First-principles data

| compound | case | functional | remark | ¹⁷O C_Q [MHz] | asymmetry parameter η of the electric field gradient tensor |
|---|---|---|---|---|---|
| amorphous In-Ga-Zn oxide (In:Ga:Zn = 2:1:2) | O atom (bonded to 1 In, 1 Ga and 1 Zn; 3.11 Å from the defect) at interstitial H (charge -1; as H on metal; nearest metals Zn at 1.6 Å, Zn at 1.7 Å, Ga at 2.8 Å, Zn at 3.3 Å and Ga at 3.3 Å) | r2SCAN meta-GGA | such values missed their lab check; a learned potential made the glass; usually not the lowest form at this charge | 5.68 | 0.13 |